First-principles data

At the DFT (r2SCAN) level, N-doped amorphous In-Zn-O (one N_O, In:Zn = 2:1) (at an O site originally bonded to Zn at 1.90 Å, In at 2.05 Å, In at 2.08 Å, Fermi level at the conduction band minimum, against ½N2 and ½O2) (remark: a learned potential made the glass; not checked against measurements, and a related check on crystals missed; a single hole may be bound too weakly; one site in one model) shows a charged-state formation energy (q = 0) of 4.32 eV.
According to HSE06 (relaxed in HSE06), Cl on O's site in amorphous In-Ga-Zn oxide (In:Ga:Zn = 3:2:1) (at an O site originally bonded to Ga at 1.89 Å, Zn at 1.94 Å, In at 2.18 Å, In at 2.49 Å, Fermi level at the conduction band minimum, against ½Cl2 and ½O2) (remark: a learned potential made the glass; not checked against measurements; one site in one model) has a charged-state formation energy (q = +1) of 2.01 eV and a charged-state formation energy (q = -1) of 4.52 eV.
According to optB88-vdW//rev-vdW-DF2, ring fragment cyclo[CCHCHCHCHCH] adsorbed on the Al-terminated Al3Ti(110) facet (remark: the same calculation in rev-vdW-DF2 missed its lab check) has a ΔE_form (ref. CH4(g) and H2(g)) of 6.31 eV.
According to rev-vdW-DF2, the CCHCH2CCCHC adsorbate on Ir(111) (remark: this method missed its lab check) has a ΔE_form (ref. CH4(g) and H2(g)) of 6.92 eV.
At the DFT (r2SCAN) level, the O-site N dopant in a-InGaZnO4 (3 K/ps quench) (at an O site originally bonded to Ga at 1.87 Å, Zn at 2.06 Å, In at 2.12 Å, Fermi level at the conduction band minimum, against ½N2 and ½O2) (remark: a learned potential made the glass; not checked against measurements, and a related check on crystals missed; a single hole may be bound too weakly; one site in one model) shows a charged-state formation energy (q = 0) of 4.43 eV.
According to HISS, interstitial O in non-crystalline In-Ga oxide of metal ratio In:Ga = 1:2 (at a site where it rests at charge 0 as a peroxide ion, with O bonded to Ga at 1.95 Å, In at 2.18 Å, and O bonded to In at 2.14 Å, In at 2.15 Å, Fermi level at the conduction band minimum, against ½O2) (remark: a learned potential made the glass; not checked against measurements, and a related check on crystals missed; one site in one model; includes a lasting rearrangement of the glass) has a charged-state formation energy (q = -2) of -2.31 eV.
According to optB88-vdW//rev-vdW-DF2, the CH3NHCH2CH adsorbate on Ni(111) (remark: the same calculation in rev-vdW-DF2 missed its lab check) has a formation energy (gas-phase references: CH4, NH3, H2) of 2.22 eV.
At the HSE06 (relaxed in HSE06) level, holes self-trapped as a peroxide in the +2 charge state in amorphous gallium zinc oxide (Ga:Zn atomic ratio 1:1) (on atoms within a few Å of an O site at the top of the valence band, originally bonded to Ga at 1.81 Å, Zn at 1.88 Å, Zn at 1.96 Å, Fermi level at the conduction band minimum, against the perfect film) (remark: a learned potential made the glass; not checked against measurements, and a related check on crystals missed; one site in one model; includes a lasting rearrangement of the glass) shows a charged-state formation energy (q = +2) of 4.62 eV.
At the r2SCAN+rVV10//rev-vdW-DF2 level, the CH3CH(CH3)O adsorbate on Ru(0001) (remark: the same calculation in rev-vdW-DF2 missed its lab check) shows a formation energy (gas-phase references: CH4, H2O, H2) of 1.11 eV.
According to rev-vdW-DF2, the CN adsorbate on W(110) (remark: this method missed its lab check) has a formation energy (gas-phase references: CH4, NH3, H2) of 0.27 eV.
According to RPBE//rev-vdW-DF2, CCHCHCCCHO adsorbed on Mo(111) (remark: the same calculation in rev-vdW-DF2 missed its lab check) has a formation energy (gas-phase references: CH4, H2O, H2) of 7.38 eV.
According to DD-PBE0, N on O's site in amorphous In2O3 (at an O site originally bonded to In at 2.15 Å, In at 2.17 Å, In at 2.20 Å, In at 2.33 Å, Fermi level at the conduction band minimum, against ½N2 and ½O2) (remark: a learned potential made the glass; not checked against measurements, and a related check on crystals missed; a single hole may be bound too weakly; one site in one model) has a charged-state formation energy (q = 0) of 4.61 eV.
According to r2SCAN+rVV10//rev-vdW-DF2, SiClN(CH3)2 adsorbed on Si-terminated C49-TiSi2(021) (axes a < c < b) (remark: the same calculation in rev-vdW-DF2 missed its lab check) has a formation energy referenced to gas-phase CH4, NH3, SiH4, HCl and H2 of -0.33 eV.
According to r2SCAN+rVV10//rev-vdW-DF2, EtCp adsorbed on Rh(111) (remark: the same calculation in rev-vdW-DF2 missed its lab check; the slab's lower magnetic state isn't used) has a ΔE_form (ref. CH4(g) and H2(g)) of 5.10 eV.
At the HISS level, interstitial H near the interface of HfO2/SiO2 on Si(110) (2.7 Å into the amorphous SiO2 from interface 4, the lower (110) face of Si against SiO2, bonded to 1 O at charge +1, bonded to 1 H at charge -1, Fermi level at the VBM of Si, against H2 molecules) (remark: one site in one model; the defect moves or rebonds away from this site; not checked against measurements) shows a ΔH_f (q = 0) of 1.21 eV and a ΔH_f (q = -1) of 2.38 eV.
According to r2SCAN+rVV10//rev-vdW-DF2, SiCl adsorbed on the Ni/Si-terminated NiSi(111) surface (remark: the same calculation in rev-vdW-DF2 missed its lab check) has a formation energy (gas-phase references: SiH4, HCl, H2) of -2.06 eV.
At the r2SCAN+rVV10//rev-vdW-DF2 level, HfCl adsorbed on the Hf/N-terminated HfN(100) surface (remark: the same calculation in rev-vdW-DF2 missed its lab check) shows a formation energy, ΔE_form, using solid Hf, HCl gas and H2 gas as references of -1.07 eV.
According to HSE06 (relaxed in HSE06), F-doped amorphous Ga-Zn-O (one F_O, Ga:Zn = 2:1) (at an O site originally bonded to Ga at 1.85 Å, Ga at 2.03 Å, Zn at 2.12 Å, Zn at 2.15 Å, Fermi level at the conduction band minimum, against ½F2 and ½O2) (remark: a learned potential made the glass; not checked against measurements; one site in one model) has a charged-state formation energy (q = +1) of -0.45 eV.
At the DFT (r2SCAN) level, one added water molecule (whole or as two hydroxyls) in amorphous In-Zn oxide (In:Zn = 1:1) (at a site beside a void where it rests at charge 0 as two hydroxyls, with O bonded to In at 2.12 Å, Zn at 2.16 Å, Zn at 2.29 Å, and O bonded to Zn at 2.04 Å, In at 2.29 Å, In at 2.33 Å, Fermi level at the conduction band minimum, against water vapour) (remark: a learned potential made the glass; not checked against measurements, and a related check on crystals missed; without dispersion; one site in one model; includes a lasting rearrangement of the glass) shows a charged-state formation energy (q = 0) of -0.94 eV.
According to RPBE//rev-vdW-DF2, Co(EtCp) adsorbed on Si-terminated CoSi2(111) (remark: the same calculation in rev-vdW-DF2 missed its lab check) has a formation energy, ΔE_form, using solid Co, CH4 gas and H2 gas as references of 6.92 eV.
At the DD-PBE0 level, interstitial Cl in amorphous In-Ga-Zn-O with an In:Ga:Zn atomic ratio of 4:1:1 (at a site where it rests at charge -1 as a chloride ion, with Cl bonded to In at 2.61 Å, In at 2.65 Å, In at 2.91 Å, In at 2.92 Å, Fermi level at the conduction band minimum, against ½Cl2) (remark: a learned potential made the glass; not checked against measurements; one site in one model; includes a lasting rearrangement of the glass) shows a charged-state formation energy (q = -1) of -0.44 eV.
According to r2SCAN+rVV10//rev-vdW-DF2, the BH adsorbate on Cu(111) (remark: the same calculation in rev-vdW-DF2 missed its lab check) has a ΔE_form (ref. BH3(g) and H2(g)) of -0.39 eV.
According to DFT (r2SCAN), F-doped amorphous In-Zn-O (one F_O, In:Zn = 1:3) (at an O site originally bonded to Zn at 1.99 Å, Zn at 2.02 Å, In at 2.13 Å, In at 2.30 Å, Fermi level at the conduction band minimum, against ½F2 and ½O2) (remark: a learned potential made the glass; not checked against measurements; one site in one model) has a charged-state formation energy (q = +1) of -0.88 eV.
At the HISS level, N-doped amorphous In-Ga-O (one N_O, In:Ga = 1:5) (at an O site originally bonded to Ga at 1.84 Å, Ga at 1.90 Å, Ga at 1.98 Å, Fermi level at the conduction band minimum, against ½N2 and ½O2) (remark: a learned potential made the glass; not checked against measurements, and a related check on crystals missed; one site in one model; includes a lasting rearrangement of the glass) shows a charged-state formation energy (q = -1) of 3.31 eV.
According to optB88-vdW//rev-vdW-DF2, Al(CH2CHCH2)I adsorbed on Al/Co-terminated CoAl(110) (remark: the same calculation in rev-vdW-DF2 missed its lab check) has a formation energy (reference phases: Al(s), CH4(g), HI(g), H2(g)) of -0.46 eV.
According to hybrid DFT (HSE06), F on O's site in amorphous In-Ga-Zn oxide (In:Ga:Zn = 3:1:2) (at an O site originally bonded to Zn at 1.93 Å, Zn at 1.94 Å, In at 2.05 Å, Fermi level at the conduction band minimum, against ½F2 and ½O2) (remark: a learned potential made the glass; not checked against measurements; one site in one model; in a larger cell the conduction band may take its electrons) has a charged-state formation energy (q = -1) of 0.82 eV.
At the rev-vdW-DF2 level, the CH3CH(CH3)NC(CH3)(O)NCH(CH3)CH3 adsorbate on Co(0001) (remark: this method missed its lab check) shows a ΔE_form (ref. CH4(g), NH3(g), H2O(g), H2(g)) of 6.53 eV.
According to RPBE//rev-vdW-DF2, Ta(CH3CH(CH2)CH3)Cl4 adsorbed on Al3Ta(110) terminated by a layer of Al atoms (remark: the same calculation in rev-vdW-DF2 missed its lab check) has a formation energy (reference phases: Ta(s), CH4(g), HCl(g), H2(g)) of -0.17 eV.
According to RPBE//rev-vdW-DF2, adsorbed C2H5 on the Mo–Si-terminated t-MoSi2(110) surface (t = tetragonal) (remark: the same calculation in rev-vdW-DF2 missed its lab check) has a ΔE_form (ref. CH4(g) and H2(g)) of 1.75 eV.
At the RPBE//rev-vdW-DF2 level, MoO(HCl)(NH2)Cl2(ads) on β-Mo2N(001) (Mo/N-term.) (remark: the same calculation in rev-vdW-DF2 missed its lab check) shows a formation energy w.r.t. Mo(s) + HCl(g) + NH3(g) + H2O(g) + H2(g) of -3.97 eV.
At the HISS level, hydrogen interstitial near the heterointerface of an amorphous Al2O3 film on amorphous InGa3Zn2O8 (4.1 Å into the amorphous Al2O3 from interface 2, bonded to 1 O at charge +1, bonded to 2 Al at charge -1, Fermi level at the VBM of amorphous InGa3Zn2O8, against H2 molecules) (remark: one site in one model; its depth differs with its charge; not checked against measurements) shows a ΔH_f (q = -1) of 4.96 eV.
According to RPBE//rev-vdW-DF2, cyclo[CH2CHCHCHCHCH] adsorbed on RuSi(110) (CsCl structure) with mixed Ru/Si termination (remark: the same calculation in rev-vdW-DF2 missed its lab check) has a ΔE_form (ref. CH4(g) and H2(g)) of 7.63 eV.